Calculated properties

- tetragonal ZrOS, temperature: 300: DFT-HSE06 lattice contribution to the thermal conductivity at 300 K, maximum over all directions (Boltzmann transport, HSE06) 20.14 W/(m·K), isotopically pure mean κL at 300 K (HSE06, BTE) 17.65 W/(m·K), relative contribution of four-phonon processes to the scattering of heat-carrying modes at 300 K, from the Boltzmann transport equation with HSE06 3.4 %, phonon mean free path at 50% cumulative lattice thermal conductivity at 300 K (BTE, HSE06) 18.9 nm, κL along a at 300 K (HSE06, BTE) 20.14 W/(m·K), κph,b (300 K, HSE06 BTE) 20.14 W/(m·K)